First-principles data

Compound & Space group & Method & Remark & B/G & vl [km/s] & Transverse acoustic velocity [km/s] & Average speed of sound [km/s] & ΘD [K] & κ_min [W/(m K)] \\
\hline
C14H14O7Zn & #4 & r²SCAN+rVV10 & - & 2.36 & 4.21 & 2.19 & 2.45 & 349 & 1.1 \\
Zr3Zn11 intermetallic & #71 & r²SCAN & metallic, and in good metals electrons carry most of the heat & 2.11 & 4.97 & 2.68 & 2.99 & 355 & 0.91 \\
MnAsSe & #31 & r²SCAN & metallic, and in good metals electrons carry most of the heat & 1.85 & 4.31 & 2.42 & 2.69 & 292 & 0.68 \\
CrCo7 & P-6m2 & r²SCAN & metallic, and in good metals electrons carry most of the heat & 1.95 & 6.14 & 3.39 & 3.78 & 508 & 1.5 \\
YIn(PO4)2 & #119 & r²SCAN & - & 2.33 & 7.10 & 3.71 & 4.15 & 547 & 1.6 \\
tantalum tungsten silicide (TaW4Si10) & #139 & r²SCAN & metallic, and in good metals electrons carry most of the heat & 1.17 & 7.05 & 4.46 & 4.90 & 611 & 1.6 \\
NiAs-type CrSe & P63/mmc & r²SCAN & metallic, and in good metals electrons carry most of the heat & 3.78 & 4.51 & 1.99 & 2.25 & 250 & 0.66 \\
Sr2NdCu2GaO7 & Ima2 & r²SCAN & - & 2.03 & 5.88 & 3.21 & 3.58 & 450 & 1.2 \\